First-principles data

| compound | system | theory | remark | result |
|---|---|---|---|---|
| the reaction cyclo[C(CHC)CCHCHCCH(O)]* → CCHCHCC(CHC)CHO* on Ru(10-15) | - | RPBE//rev-vdW-DF2 | not checked against measurements | surface reaction energy ΔE, each adsorbate in its own cell -0.78 eV |
| SiH₃OH(a) → SiH₃(a) + OH(a) on the molybdenum (111) surface | - | rev-vdW-DF2 | not checked against measurements | surface reaction energy ΔE, each adsorbate in its own cell -1.42 eV |
| amorphous SiO2 with 4.1 OH per nm² | reaction O-H* + (O)2WCl3* → (O)3WCl2* + HCl (later ligand exchange; following O-H* + WCl5 → O-WCl4* + HCl and then O-H* + O-WCl4* → (O)2WCl3* + HCl; the grafted W is bonded to two O of the surface), 1.45 nm² cell | rev-vdW-DF2//r2SCAN+rVV10 | not checked against measurements; may be largely strain; one patch of a glass that a learned potential made | E_rxn to fully separated products 1.12 eV; reaction energy with products still adsorbed 0.77 eV; product desorption energy 0.35 eV |